First-principles data

A neutral H vacancy defect (VH) in H4MnO2Br2 in C2/m (36-atom cell) was studied in r²SCAN (remark: not the ground state), where its calculated gap between filled and empty levels equals 0.712 eV.